Simulation summary

Within ωB97X-D3(BJ), the vapor-phase conversion of NbH3Cl2 and SiH4 into NbH4Cl and SiH3Cl by exchange of ligands is found to have a reacting Nb-Cl bond length in reactant 1 of 2.26 Å, a Mayer bond order (MBO) of the reactive Nb–Cl bond in the first reactant of 1.11, an atomic charge of Nb in the first reactant from Hirshfeld population analysis of 0.62 e, a length of the reacting Si–H bond in the second reactant of 1.48 Å, a Si-H Mayer BO (reacting bond, reactant 2) of 0.96 and a Si Hirshfeld charge (reactant 2) of 0.29 e.